{"compound": "Y2Au2SiGe", "space_group": "Cm, #8", "method": "GGA-PBEsol", "remark": "doubtful: the average over energy may be far from the value at the Fermi level itself, and can even change the other way", "density of states within about 0.4 eV of the Fermi level [states/eV per atom]": 0.410}
{"compound": "Cs2AgAuCl4F2", "space_group": "Fmmm", "method": "HSEsol", "hole mass (harmonic mean over directions) [m_e]": 0.802}
{"compound": "TiSn2TaSe6S2", "space_group": "Pm", "method": "r2SCAN+D3(BJ)", "formation energy [eV per atom]": -0.79}
{"compound": "SrCaNi4Sn2", "space_group": "P-6m2, #187", "system": "neutral Sr vacancy defect, 32-site supercell, all Δμ = 0 relative to the elemental phases", "method": "rev-vdW-DF2", "remark": "doubtful: it includes the strain energy of another functional's geometry", "formation energy [eV]": 3.18}
{"compound": "Ti3Ru", "space_group": "Cmcm", "system": "(010) surface, 13.3 Å film", "method": "HSE", "theoretical band gap [eV]": 0.00}
{"compound": "Cs2TcBr4I2", "space_group": "I4/mmm, #139", "system": "(100) facet, 15.5 Å thin film", "method": "rev-vdW-DF2", "remark": "doubtful: it includes the strain energy of another functional's geometry", "surface energy [J/m²]": 0.22}
{"compound": "Ca3Ru4Ga4", "space_group": "I-43m", "system": "neutral Ca vacancy, 33-atom cell, from the pure elements", "method": "r²SCAN", "formation energy [eV]": 3.30}
{"compound": "zinc metastannate", "space_group": "Pnc2, #30", "system": "(010) facet, 15.6 Å thin film", "method": "mBEEF", "electron affinity [eV]": 4.84}
{"compound": "Y4SnC2Bi", "space_group": "P-6m2, #187", "system": "(11-20) facet, 9.0 Å thin film", "method": "MACE-MPA-0 (machine-learned potential)", "surface energy [J/m²]": 1.00}
{"compound": "Ca4Mg3", "space_group": "R-3, #148", "method": "PET-MAD-S 1.6 (machine-learned potential)", "remark": "without LO-TO splitting", "highest zone-center phonon [cm⁻¹]": 201}
{"compound": "Co3Cu2", "space_group": "R-3m, #166", "system": "(10-11) facet, 8.5 Å thin film", "method": "MACE-MPA-0 (machine-learned potential)", "surface energy [J/m²]": 2.03}
{"compound": "CaLaBi6", "space_group": "P4/mmm, #123", "system": "In on the Bi site (next to 8 Bi and 4 Ca), 1/24 substitution", "method": "HSE", "density of states within about 0.4 eV of the Fermi level [states/eV per atom]": 0.486}